FeC4PH12Br4 [F-43m]; r²SCAN+rVV10; bulk modulus K 9 GPa
Pd₃In₂Bi₂ [R3̄m, #166]; r²SCAN+rVV10; atomic volume 21.6 Å³ per atom
VMoF₆ [R3̄, #148]; r²SCAN+U shifted to the HSE06 gap; refractive index at 589 nm (E ⊥ c) 1.68; refractive index nc at 589 nm 1.69
Tl3In3CrBr8 [C2/m]; r²SCAN+U+rVV10; antiferromagnetic transition temperature 0.96 K; magnetic transition temperature (MFA) 2.0 K; θCW -0.85 K; magnon band width 0.34 meV